Calculated properties

Within r2SCAN, Ta_Al in α-alumina in R-3c, No. 167 (μ_tot(q = -1) = 3 μB, μ_tot(q = -2) = 2 μB) (remark: this method missed its lab check) is found to have a transition level above valence band (-1/-2) of 6.99 eV and a transition level below conduction band (-1/-2) of 0.16 eV.

A Si atom (bonded to 1 O at 1.64 Å, 2 N at 1.76 to 1.77 Å and 1 C at 1.85 Å; 3.5 Å from the defect's centre; 0.8 Å into the 4H-SiC from the interface) at interstitial H (charge -1; 3.8 Å into the 4H-SiC from the interface) in a stack of N-incorporated SiO2 on 4H-SiC(11-20) was studied in r2SCAN ΔSCF on HSE06 geometries (remark: atoms' shifts narrowly missed their lab check; one small model of the interface; the frozen core made Si's shifts 12% too large in test molecules), where its core-level Si 2p binding-energy shift (relative to the same atom without the defect) equals -0.53 eV.

Within B3LYP-D4/C-PCM, the second transition state in the aqueous cleavage of the B-N bond of B(NH2)(OH)-NHB(NH2)2 (a cluster model of boron nitride) by H3PO4 (3 further explicit waters, etchant at 1 mol/L, associative path; at this point: 2 H transfers) is found to have a B-N distance (bond to the leaving group) of 1.527 Å and a magnitude of the imaginary frequency of 504 cm-1.

Within HSE06, the N_i–O_i complex in diamond cubic silicon (μ_tot(q = 0) = 1 μB, μ_tot(q = -1) = 0 μB) (remark: one charge is never the lowest (negative U); such values missed their lab check) is found to have an emission width at 0 K (hole capture at charge -1) of 0.14 eV.

Within LAK on r2SCAN geometries, an O atom (bonded to 4 In; 3.98 Å from the defect) at an O vacancy (charge 0; the missing O was bonded to 2 In and 2 Zn; nearest metals Zn at 1.6 Å, Zn at 1.8 Å, In at 1.8 Å, In at 2.5 Å and Zn at 3.7 Å) in amorphous In-Ga-Zn oxide (In:Ga:Zn = 3:1:1) (remark: such values missed their lab check; a learned potential made the glass) is found to have a quadrupole coupling C_Q of ¹⁷O of 2.45 MHz.

Within HSE06, Y on Ti's site next to Y on Ti's site in anatase TiO2 in I41/amd (charge -1, spin 1/2, about C1 symmetry, nucleus: Ti with 6 O at 1.84 to 2.05 Å, 2.05 Å from the atom with the most spin) is found to have a net p spin on the atom (in its PAW sphere) of -0.003 electrons and a net d spin on the atom (in its PAW sphere) of -0.026 electrons.

The reaction H* + H* → H2(g) (recombinative desorption) at neighbouring atoms of two dimers in one row (Ge-H and Ge-H) on otherwise clean Ge(001)-2×1 in which the first atom's dimer partner is one Ga atom (surface supercell of 2.56 nm²) was studied in RPBE//r2SCAN+rVV10 (remark: r2SCAN+rVV10 missed its lab check on barriers), where its activation barrier equals 1.35 eV and its reverse barrier (from the adsorbed products) equals 0.54 eV.

Mg on Hf's site next to Ti on Hf's site in HfZrO4 in Pc (an ordered alloy, in its lowest form at each charge) was studied in r2SCAN (remark: not checked against measurements), where its relaxation volume (charge 0) equals -2.0 Å³, its slope of the formation energy with tensile biaxial strain in the (001) plane (charge 0) equals 30 meV/% and its slope of the formation energy with tensile strain under uniaxial stress along [100] (charge 0) equals 16 meV/%.

Within B2GP-PLYP-D3(BJ)//ωB97X-D3(BJ), the gas-phase ion-pair formation e⁻ + Bi(NMe2)2 → Bi(NMe2)⁻ + NMe2⁺ (rearranged) + e⁻ (remark: not checked against measurements) is found to have a thermochemical threshold energy at 0 K of 6.19 eV.

Within r2SCAN on HSE06 geometries, the S_C–C_i complex in diamond (carbon) (charge +1, spin 1/2, about C1 symmetry, nucleus: S with 5 C at 1.65 to 1.78 Å, part of the defect, 2.79 Å from the atom with the most spin) (remark: the isotropic part lacks core polarization) is found to have an isotropic ³³S hyperfine coupling a of -1.50 MHz and an axial ³³S hyperfine coupling b (A∥ = a + 2b) of 0.91 MHz.

interstitial H in a non-crystalline In-Ga-Zn mixed oxide (In:Ga:Zn = 3:1:2 by moles of metal) (168-atom supercell, sample 7) was studied in r2SCAN (remark: a learned potential made the glass; the activation energy is too high, to judge by measurements), where its long-range migration barrier from the deepest site (charge +1) equals 1.28 eV.

Within RPBE ΔSCF on r2SCAN+rVV10 geometries, an N atom (bonded to H, C and Si) of intact adsorbed SiH2(NHtBu)2 on clean (001) face of TiSi2 in the C54 structure (adsorbate coverage of 0.64 per nm²) (remark: its lab check passed, but had no case like this; the thin slab distorts; the surface is metastable, as it has a lower form; at best metastable, as a reacted form is lower) is found to have a core-level N 1s binding energy (from the Fermi level, calibrated to one measured line) of 398.56 eV.

An O atom (bonded to 2 In and 1 Ga; 2.95 Å from the defect) at an O vacancy with one H 2.7 Å away (charge -1; as H on metal; the missing O was bonded to 2 In and 2 Zn; the metals nearest to the vacant site are In at 1.7 Å, Zn at 1.9 Å, In at 2.0 Å, Zn at 2.7 Å and Ga at 3.6 Å) in amorphous mixed oxide of indium, gallium and zinc in the atomic proportions 5:1:6 was studied in r2SCAN (remark: not checked against measurements; a learned potential made the glass; it may ionize in a larger cell; metals trap two of the electrons, and in HSE06 such forms are almost never as stable as charge +1; without the cell's charged background, about 0.2 eV higher per unit of positive charge; with the core hole its sign may differ), where its initial-state O 1s binding-energy shift (relative to its element's mean in the defect-free film) equals 0.35 eV and its initial-state O 1s binding-energy shift (relative to the same atom without the defect) equals 0.06 eV.

The band of the O-H stretch of OH bonded to Ga (one mode per cell) at the reacting site before the step O-SnMe3* + H2O → O-SnMe2(OH)* + CH4 (earlier: SnMe4 binds at O-H and loses Me as CH4) on amorphous InGaZnO4 with a surface OH density of 6.9 nm⁻² (simulation cell of 1.2 nm²) was studied in r2SCAN+rVV10 (remark: such values missed their lab check in r2SCAN+rVV10; one small patch, and a learned potential made the glass), where its harmonic wavenumber equals 3814 cm-1, its anharmonic wavenumber (Morse estimate) equals 3628 cm-1 and its harmonic wavenumber with D in place of H equals 2777 cm-1.

Within PBEsol on HSE06 geometries, the B_Al–Mg_Al complex in wurtzite aluminum nitride (charge +1, spin 1, about Cs symmetry, nucleus: N with 3 Al at 1.91 Å and 1 Mg at 2.35 Å, 5.21 Å from the atom with the most spin) is found to have an isotropic ¹⁴N hyperfine coupling a of 4.56 MHz, an axial ¹⁴N hyperfine coupling b (A∥ = a + 2b) of 9.80 MHz, a quadrupole coupling eQVzz/h of ¹⁴N of 3.30 MHz and a net spin on the atom (in its Voronoi cell) of 0.427 electrons.

Within r2SCAN on HSE06 geometries, Sn on La's site in hexagonal La2O3 in P-3m1 (charge -2, spin 1/2, about C1 symmetry, nucleus: Sn with 3 O at 2.27 to 2.31 Å, part of the defect and with the most spin) (remark: this charge is never the stable one) is found to have a net spin on the atom (in its Voronoi cell) of 0.397 electrons.